DFT results

MgCu$_{2}$HfSe$_{4}$ (I$\bar{4}$, No. 82) | PET-OMAD-S (machine-learned potential) | elastic tensor component C$_{44}$: 17.39 GPa | isotropic Poisson ratio (VRH): 0.397 | polycrystalline longitudinal elastic wave velocity v$_{l}$: 3.744 km s⁻¹ | S-wave velocity of the polycrystalline material: 1.548 km s⁻¹ | elastic Debye temperature θ$_{D}$: 182.6 K
Ni$_{7}$Cu$_{2}$ (P$\bar{3}$1m, No. 162) | MEAM (force field) | elastic tensor component C$_{44}$: 71.15 GPa | isotropic Poisson ratio (VRH): 0.299 | polycrystalline longitudinal elastic wave velocity v$_{l}$: 5.673 km s⁻¹ | S-wave velocity of the polycrystalline material: 3.039 km s⁻¹ | elastic Debye temperature θ$_{D}$: 453.0 K
UGe$_{3}$ (Pm$\bar{3}$m, No. 221) | r2SCAN meta-GGA | elastic tensor component C$_{44}$: 73.22 GPa | isotropic Poisson ratio (VRH): 0.285 | polycrystalline longitudinal elastic wave velocity v$_{l}$: 4.340 km s⁻¹ | S-wave velocity of the polycrystalline material: 2.379 km s⁻¹ | elastic Debye temperature θ$_{D}$: 300.1 K
FeCo7 (P-6m2) | SevenNet-l3i5 (machine-learned potential) | elastic tensor component C$_{44}$: 69.36 GPa | isotropic Poisson ratio (VRH): 0.234 | polycrystalline longitudinal elastic wave velocity v$_{l}$: 4.809 km s⁻¹ | S-wave velocity of the polycrystalline material: 2.832 km s⁻¹ | elastic Debye temperature θ$_{D}$: 422.5 K
LaCuCoP$_{2}$ (I$\bar{4}$m2, No. 119) | PET-OMat-S (machine-learned potential) | elastic tensor component C$_{44}$: 60.16 GPa | isotropic Poisson ratio (VRH): 0.281 | polycrystalline longitudinal elastic wave velocity v$_{l}$: 4.726 km s⁻¹ | S-wave velocity of the polycrystalline material: 2.610 km s⁻¹ | elastic Debye temperature θ$_{D}$: 342.2 K
AlB2-type BaGa$_{2}$ | MACE-MPA-0 (machine-learned potential) | elastic tensor component C$_{44}$: 18.57 GPa | isotropic Poisson ratio (VRH): 0.212 | polycrystalline longitudinal elastic wave velocity v$_{l}$: 3.421 km s⁻¹ | S-wave velocity of the polycrystalline material: 2.068 km s⁻¹ | elastic Debye temperature θ$_{D}$: 221.0 K
GaAl$_{3}$P$_{3}$Bi (R3m, No. 160) | MACE-MPA-0 (machine-learned potential) | elastic tensor component C$_{44}$: 27.69 GPa | isotropic Poisson ratio (VRH): 0.317 | polycrystalline longitudinal elastic wave velocity v$_{l}$: 5.385 km s⁻¹ | S-wave velocity of the polycrystalline material: 2.788 km s⁻¹ | elastic Debye temperature θ$_{D}$: 325.1 K
ScInS$_{2}$ (R$\bar{3}$m, No. 166) | PET-MAD-S 1.6 (machine-learned potential) | elastic tensor component C$_{44}$: 22.27 GPa | isotropic Poisson ratio (VRH): 0.265 | polycrystalline longitudinal elastic wave velocity v$_{l}$: 4.655 km s⁻¹ | S-wave velocity of the polycrystalline material: 2.633 km s⁻¹ | elastic Debye temperature θ$_{D}$: 306.9 K
ZrRu$_{5}$Si$_{4}$ (P4/mmm, No. 123) | MACE-MPA-0 (machine-learned potential) | elastic tensor component C$_{44}$: 62.95 GPa | isotropic Poisson ratio (VRH): 0.339 | polycrystalline longitudinal elastic wave velocity v$_{l}$: 6.622 km s⁻¹ | S-wave velocity of the polycrystalline material: 3.265 km s⁻¹ | elastic Debye temperature θ$_{D}$: 457.1 K
Mg$_{6}$SSe$_{4}$Te (P3m1, No. 156) | MACE-MPA-0 (machine-learned potential) | elastic tensor component C$_{44}$: 15.33 GPa | isotropic Poisson ratio (VRH): 0.341 | polycrystalline longitudinal elastic wave velocity v$_{l}$: 4.655 km s⁻¹ | S-wave velocity of the polycrystalline material: 2.286 km s⁻¹ | elastic Debye temperature θ$_{D}$: 252.9 K
Cu$_{9}$InSn$_{2}$ (P$\bar{6}$m2, No. 187) | PET-OMat-S (machine-learned potential) | elastic tensor component C$_{44}$: 37.53 GPa | isotropic Poisson ratio (VRH): 0.420
Mn2IrNi3Ga2 (P-4m2) | SevenNet-l3i5 (machine-learned potential) | elastic tensor component C$_{44}$: 81.25 GPa | isotropic Poisson ratio (VRH): 0.341 | polycrystalline longitudinal elastic wave velocity v$_{l}$: 4.560 km s⁻¹ | S-wave velocity of the polycrystalline material: 2.239 km s⁻¹ | elastic Debye temperature θ$_{D}$: 320.6 K
Pt$_{2}$Pd$_{3}$Cu (P4/mmm, No. 123) | PET-OMat-S (machine-learned potential) | elastic tensor component C$_{44}$: 75.56 GPa | isotropic Poisson ratio (VRH): 0.372 | polycrystalline longitudinal elastic wave velocity v$_{l}$: 4.238 km s⁻¹ | S-wave velocity of the polycrystalline material: 1.914 km s⁻¹ | elastic Debye temperature θ$_{D}$: 261.8 K
Sn$_{3}$S$_{2}$Se$_{4}$ (P3m1, No. 156) | PET-MAD-S 1.6+D3(BJ) (machine-learned potential) | elastic tensor component C$_{44}$: 9.65 GPa | isotropic Poisson ratio (VRH): 0.275
HfFe$_{2}$In (P4/mmm, No. 123) | MACE-MPA-0 (machine-learned potential) | elastic tensor component C$_{44}$: 77.73 GPa | isotropic Poisson ratio (VRH): 0.267 | polycrystalline longitudinal elastic wave velocity v$_{l}$: 4.498 km s⁻¹ | S-wave velocity of the polycrystalline material: 2.534 km s⁻¹ | elastic Debye temperature θ$_{D}$: 336.3 K
Y$_{2}$Pt$_{5}$Si$_{2}$ (P4/mmm, No. 123) | DFT (PBEsol) | elastic tensor component C$_{44}$: 90.41 GPa | isotropic Poisson ratio (VRH): 0.336 | polycrystalline longitudinal elastic wave velocity v$_{l}$: 4.440 km s⁻¹ | S-wave velocity of the polycrystalline material: 2.208 km s⁻¹ | elastic Debye temperature θ$_{D}$: 288.1 K
tetragonal MnRuNi₂Al₄ (P4/mmm, tetragonal) | MACE-MPA-0 (machine-learned potential) | elastic tensor component C$_{44}$: 112.9 GPa | isotropic Poisson ratio (VRH): 0.291 | polycrystalline longitudinal elastic wave velocity v$_{l}$: 6.508 km s⁻¹ | S-wave velocity of the polycrystalline material: 3.534 km s⁻¹ | elastic Debye temperature θ$_{D}$: 503.1 K
Mn$_{2}$Cr$_{3}$GaS$_{8}$ (R$\bar{3}$m, No. 166) | MACE-MPA-0 (machine-learned potential) (remark: not the ground state) | elastic tensor component C$_{44}$: 18.82 GPa | isotropic Poisson ratio (VRH): 0.353 | polycrystalline longitudinal elastic wave velocity v$_{l}$: 5.436 km s⁻¹ | S-wave velocity of the polycrystalline material: 2.594 km s⁻¹ | elastic Debye temperature θ$_{D}$: 325.0 K
Ta$_{2}$MoSi$_{2}$C$_{5}$ (P3m1, No. 156), P3m1 order with 36% unlike pairs | PET-OMAD-S (machine-learned potential) | elastic tensor component C$_{44}$: 44.14 GPa | ω$_{max}$(Γ) of the simulation cell: 799.5 cm⁻¹ | energy relative to the P3m1 ordering with 43% unlike pairs: -27.62 meV/atom | isotropic Poisson ratio (VRH): 0.345 | polycrystalline longitudinal elastic wave velocity v$_{l}$: 6.300 km s⁻¹ | S-wave velocity of the polycrystalline material: 3.067 km s⁻¹
Fe$_{3}$CoPdCu (P3m1, No. 156) | DFT (PBEsol) | elastic tensor component C$_{44}$: 58.73 GPa | isotropic Poisson ratio (VRH): 0.343 | polycrystalline longitudinal elastic wave velocity v$_{l}$: 5.590 km s⁻¹ | S-wave velocity of the polycrystalline material: 2.731 km s⁻¹ | elastic Debye temperature θ$_{D}$: 401.0 K
ScMnNS (P4/mmm, No. 123) | PET-OMat-S (machine-learned potential) | elastic tensor component C$_{44}$: 54.77 GPa | isotropic Poisson ratio (VRH): 0.192 | polycrystalline longitudinal elastic wave velocity v$_{l}$: 6.742 km s⁻¹ | S-wave velocity of the polycrystalline material: 4.163 km s⁻¹ | elastic Debye temperature θ$_{D}$: 573.0 K
Ti3Pb (I4/mmm) | PET-OMAD-S (machine-learned potential) | elastic tensor component C$_{44}$: 58.90 GPa | isotropic Poisson ratio (VRH): 0.323
ZrCu$_{2}$Si (P6$_{3}$/mmc, No. 194) | MACE-MPA-0 (machine-learned potential) | elastic tensor component C$_{44}$: 71.86 GPa | isotropic Poisson ratio (VRH): 0.325 | polycrystalline longitudinal elastic wave velocity v$_{l}$: 5.894 km s⁻¹ | S-wave velocity of the polycrystalline material: 3.003 km s⁻¹ | elastic Debye temperature θ$_{D}$: 408.1 K
PbMnWO$_{6}$ (P312, No. 149), on the lattice of BaMnWO6 | DFT (PBEsol) | elastic tensor component C$_{44}$: 22.37 GPa | largest local magnetic moment (spin contribution): 2.712 μ_B | isotropic Poisson ratio (VRH): 0.297 | polycrystalline longitudinal elastic wave velocity v$_{l}$: 4.240 km s⁻¹ | S-wave velocity of the polycrystalline material: 2.277 km s⁻¹ | elastic Debye temperature θ$_{D}$: 312.5 K
ordered Hg$_{0.4}$Cd$_{0.6}$S$_{0.2}$Se$_{0.8}$ (R3m, No. 160) | PET-MAD-S 1.6 (machine-learned potential) | elastic tensor component C$_{44}$: 12.45 GPa | isotropic Poisson ratio (VRH): 0.364 | polycrystalline longitudinal elastic wave velocity v$_{l}$: 3.284 km s⁻¹ | S-wave velocity of the polycrystalline material: 1.519 km s⁻¹ | elastic Debye temperature θ$_{D}$: 166.8 K
ordered Na$_{0.5}$Li$_{0.5}$SnCl$_{3}$ (R3, No. 146) | MACE-MPA-0 (machine-learned potential) | elastic tensor component C$_{44}$: 3.35 GPa | isotropic Poisson ratio (VRH): 0.289 | polycrystalline longitudinal elastic wave velocity v$_{l}$: 2.101 km s⁻¹ | S-wave velocity of the polycrystalline material: 1.145 km s⁻¹ | elastic Debye temperature θ$_{D}$: 124.1 K
Cs$_{3}$SO$_{4}$H (P$\bar{4}$3m, No. 215), on the lattice of Cs3SO4F | DFT (PBEsol) | elastic tensor component C$_{44}$: 11.32 GPa | isotropic Poisson ratio (VRH): 0.285 | polycrystalline longitudinal elastic wave velocity v$_{l}$: 3.148 km s⁻¹ | S-wave velocity of the polycrystalline material: 1.727 km s⁻¹ | elastic Debye temperature θ$_{D}$: 202.5 K
ordered GaTe$_{0.5}$Se$_{0.25}$S$_{0.25}$ (R3m, No. 160) | PET-OMAD-S+D3(BJ) (machine-learned potential) | elastic tensor component C$_{44}$: 16.34 GPa | isotropic Poisson ratio (VRH): 0.247
MgGeS$_{2}$ (P4/mmm, No. 123) | r2SCAN meta-GGA | elastic tensor component C$_{44}$: 40.63 GPa | isotropic Poisson ratio (VRH): 0.213 | polycrystalline longitudinal elastic wave velocity v$_{l}$: 6.315 km s⁻¹ | S-wave velocity of the polycrystalline material: 3.812 km s⁻¹ | elastic Debye temperature θ$_{D}$: 473.6 K
ordered Mg$_{2}$Zr$_{0.5}$Ti$_{0.5}$FeRh$_{4}$ (I4/mmm, No. 139) | PET-OMat-S (machine-learned potential) | elastic tensor component C$_{44}$: 78.94 GPa | isotropic Poisson ratio (VRH): 0.305 | polycrystalline longitudinal elastic wave velocity v$_{l}$: 5.479 km s⁻¹ | S-wave velocity of the polycrystalline material: 2.904 km s⁻¹ | elastic Debye temperature θ$_{D}$: 392.9 K
Ti$_{2}$Al$_{3}$Co$_{3}$ (R$\bar{3}$m, No. 166) | r2SCAN meta-GGA | elastic tensor component C$_{44}$: 85.06 GPa | isotropic Poisson ratio (VRH): 0.246 | polycrystalline longitudinal elastic wave velocity v$_{l}$: 7.178 km s⁻¹ | S-wave velocity of the polycrystalline material: 4.163 km s⁻¹ | elastic Debye temperature θ$_{D}$: 583.0 K
Nb$_{3}$Si$_{5}$C$_{8}$ (P3m1, No. 156) | SevenNet-l3i5 (machine-learned potential) | elastic tensor component C$_{44}$: 48.70 GPa | isotropic Poisson ratio (VRH): 0.326 | polycrystalline longitudinal elastic wave velocity v$_{l}$: 8.106 km s⁻¹ | S-wave velocity of the polycrystalline material: 4.122 km s⁻¹ | elastic Debye temperature θ$_{D}$: 603.1 K